| compound | symmetry | method | optical absorption edge at 1 μm⁻¹ (direct transitions only) [eV] | theoretical E_onset − E_g [eV] | optical absorption edge at 10 μm⁻¹ (direct transitions only) [eV] | optical absorption coefficient for vertical transitions at a wavelength of 589 nm [per μm] | ideal solar cell efficiency for a 0.5 μm thick absorber with direct absorption only [%] |
|---|---|---|---|---|---|---|---|
| Bi1 Cr1 Ga2 O6 | C2/c | r2SCAN+U shifted to the HSE06 gap | 3.74 | 0.05 | 4.78 | 0.00 | 0.4 |
| C9H14N4NiS4 | P-1 | r2SCAN+rVV10 shifted to the HSE06 gap | 3.40 | 0.12 | 3.90 | 0.00 | 1.4 |
| F4 Ni1 Sn1 | P-1 | r2SCAN+U shifted to the HSE06 gap | 4.48 | 0.19 | 4.78 | 0.00 | 0.0 |
| NaAgSn2Cl6 | R3 | r2SCAN+rVV10 shifted to the HSE06 gap | 4.32 | 0.16 | 4.36 | 0.00 | 0.0 |
| B1 Mn1 O3 | P21/m | r2SCAN+U shifted to the HSE06 gap | 3.07 | 0.21 | 3.45 | 0.00 | 3.9 |
| Ca2 Cs3 F7 | I4/mmm | r2SCAN shifted to the HSE06 gap | 8.55 | 0.20 | 9.53 | 0.00 | 0.0 |
| Cu2 F8 Li1 Lu1 | I422 | r2SCAN shifted to the HSE06 gap | 5.61 | 0.08 | 5.97 | 0.00 | 0.0 |
| O6 Sn1 Sr1 Te1 | P312 | r2SCAN shifted to the HSE06 gap | 5.16 | 0.57 | 5.62 | 0.00 | 0.0 |
| C22H32MnN12O10 | P-1 | r2SCAN+rVV10 shifted to the HSE06 gap | 3.22 | 0.02 | 5.46 | 0.00 | 0.4 |
| C6H10CuN8O6 | P-1 | r2SCAN+rVV10 shifted to the HSE06 gap | 5.43 | 1.34 | 7.10 | 0.00 | 0.0 |
| Ba2 Ca1 O6 U1 | C2/m | r2SCAN shifted to the HSE06 gap with spin–orbit coupling | 4.09 | 0.27 | 5.51 | 0.00 | 0.1 |
| K2 Na1 Nb1 O4 | I-4 | r2SCAN shifted to the HSE06 gap | 6.30 | 0.63 | 6.60 | 0.00 | 0.0 |
| Ga2 O9 Y4 | Pbcn | r2SCAN shifted to the HSE06 gap | 5.28 | 0.07 | 6.27 | 0.00 | 0.0 |
| Cl8 Np1 Pb2 Tl1 | Pmmm | r2SCAN+rVV10 shifted to the HSE06 gap | 3.60 | 0.43 | 5.81 | 0.00 | 1.1 |
| C11H14N4O7 | P-1 | r2SCAN+rVV10 shifted to the HSE06 gap | 2.89 | 0.09 | 3.00 | 0.00 | 5.7 |
| Nb1 Ra1 Rb1 S4 | P21/m | r2SCAN+rVV10 shifted to the HSE06 gap | 3.47 | 0.24 | 3.61 | 0.00 | 1.4 |
| inverse spinel NiGa2O4 | P4122 | r2SCAN+U shifted to the HSE06 gap | 4.49 | 0.87 | 5.24 | 0.00 | 0.0 |
| C7H10BrNO4S | P-1 | r2SCAN+rVV10 shifted to the HSE06 gap | 5.21 | 0.24 | 5.25 | 0.00 | 0.0 |
| Bi1 Cd2 F8 Na1 | I4/mmm | r2SCAN shifted to the HSE06 gap with spin–orbit coupling | 5.76 | 0.47 | 5.87 | 0.00 | 0.0 |
| Na2ZnPd2O6 | C2/m | r2SCAN shifted to the HSE06 gap | 3.11 | 0.09 | 3.51 | 0.00 | 3.2 |
| ordered In0.25Al0.75N | Cm | r2SCAN shifted to the HSE06 gap | 3.62 | 0.12 | 4.61 | 0.00 | 0.9 |
| O9 Te2 V2 | Fdd2 | r2SCAN shifted to the HSE06 gap | 3.72 | 0.13 | 4.14 | 0.00 | 0.6 |
| CaBi3O(PO4)3 | P21/m | r2SCAN shifted to the HSE06 gap with spin–orbit coupling | 3.54 | 0.65 | 4.03 | 0.00 | 2.5 |
| Be1 H4 O4 Sr1 | I41/acd | r2SCAN shifted to the HSE06 gap | 6.23 | 0.05 | 7.33 | 0.00 | 0.0 |